DFT results

With r2SCAN+rVV10//rev-vdW-DF2, we obtain for HI* + O* → OH* + I* on an Si-terminated TaSi₂(10-12) slab (remark: not checked against measurements; the surface itself rearranges) a reaction energy E_rxn, non-interacting separate adsorbates of -1.15 eV.
With harmonic transition-state theory on rev-vdW-DF2, we obtain for the splitting of adsorbed CH₃CC into adsorbed CH₂CC and one hydrogen adatom on the silicon-terminated (10-11) plane of hexagonal MoSi₂ (remark: this method missed its lab check on barriers) a log₁₀ of the forward rate constant kf (s⁻¹) at 200 °C of -0.4, a log₁₀ of the forward rate constant kf (s⁻¹) at 300 °C of 2.0, a log₁₀ of the forward rate constant kf (s⁻¹) at 400 °C of 3.6 and a log10 of the reverse rate constant in s⁻¹ at 300 °C, per site at unit coverages of 6.7.
Calculations on parallel-stacked bilayer InSe switched from AbbA BccB to AbbA CaaC by interlayer sliding (under a vertical pressure of 8 GPa, sites lettered from the bottom, anions in capitals) with optB86b-vdW (remark: not checked against measurements; sensitive to the choice of valence shells) yield a shear domain wall energy (Frenkel-Kontorova model) of 1.371 eV/nm, a line energy of a tensile domain wall in the Frenkel-Kontorova model of 2.274 eV/nm and a tensile domain-wall width w from the Frenkel-Kontorova (FK) model of 2.33 nm.
Calculations on the aqueous cleavage of the Si-N bond of SiCl(OH)2-NHSiH3 (a cluster model of nitride with leftover Cl) by acid hydrolysis with H3O⁺ (3 further explicit waters, etchant at 1 mol/L, associative path) with LC-ωPBE-D3(BJ)/SMD//B3LYP-D4 (remark: this method missed its lab check; the change with temperature is unreliable; ωB97M-V's Si-N barriers are far below those from measured etch rates) yield a lg(k/s⁻¹) per bond from Eyring theory at 80 °C and c(etchant) = 1 mol/L of 2.8 and a lg(k/s⁻¹) per bond from Eyring theory at 160 °C and c(etchant) = 1 mol/L of 2.8.
With r²SCAN, we obtain for D022 VNi₃ (r2SCAN structure) an average Fermi velocity of 3.74 ×10⁵ m/s.
Calculations on I41/amd TiO₂ (anatase) as a freestanding (100) slab 4 cation layers thick (bare) with LDA on r2SCAN+rVV10 geometries (remark: not checked against measurements; these methods wrongly put other TiO2 phases below rutile) yield an energy relative to bulk rutile (P42/mnm) of 430.3 meV per cation and a parent-crystal energy referenced to the bulk P42/mnm rutile phase of -35.8 meV per cation.
With GGA-PBEsol, we obtain for rutile-structured TiO₂ with Ti-site co-substitution of 2 Sc and 2 Sb per 8-f.u. supercell (lowest arrangement found, stress-free, space group C2/m, the ideal rutile cell's axes a ≤ b) (remark: the same calculation in r2SCAN+rVV10 missed its lab check; undoped rutile TiO2 comes out much too soft) an ω_soft (E ∥ a) of 110 cm-1, a soft-mode frequency along the b axis of 110 cm-1, an ω_soft (E ∥ c) of 300 cm-1, a Δε_soft/ε_ion along a of 0.12, a soft-mode share of the b-axis lattice permittivity of 0.12 and a relative contribution of the soft mode to the lattice dielectric constant along c of 0.10.
With ωB97M-V//ωB97X-D3(BJ), we obtain for the removal of NH₂ from gaseous IrF₂(NH₂) to leave IrF₂ (remark: not checked against measurements) a bond dissociation energy at 0 K of 2.45 eV.